Crystal, Symmetry, System, Method, Remark, ω_max(Γ) [cm⁻¹]
TaRhNi₂, No. 123, -, DFT (PBEsol), without LO-TO splitting, 257
InGaAlAs₃, No. 156, -, GFN1-xTB (tight binding), without LO-TO splitting, 341
β-brass (CuZn), No. 221, +1.5% biaxial strain in the (111) plane, DFT (r2SCAN), without LO-TO splitting, 212
CdHgGe₂P₃As, No. 1, -, PET-OMat-S (machine-learned potential), without LO-TO splitting, 352
Ta₄CoNi₃Si₄, No. 25, -, PET-OMat-S (machine-learned potential), without LO-TO splitting, 356
PbMgSnS3, P3m1, -, PET-OMAD-S (machine-learned potential), without LO-TO splitting, 274
La₃RhAl₃Sn₂, No. 189, -, PET-MAD-S 1.6 (machine-learned potential), without LO-TO splitting, 286
RbKZnTe, No. 216, -, optB88-vdW, without LO-TO splitting, 103
Mg2HgZnS4, R3m, -, MACE-MPA-0 (machine-learned potential), without LO-TO splitting, 358
AgYF₄, No. 123, -, DFT (PBEsol), without LO-TO splitting, 416
IrCoZn₂, No. 123, -, MACE-MPA-0 (machine-learned potential), doubtful: it relaxed to a cell whose proportions differ from the given one's by over 8%; without LO-TO splitting, 209
Mn₂Co₄AlSn, No. 166, -, DFT (PBEsol), without LO-TO splitting, 354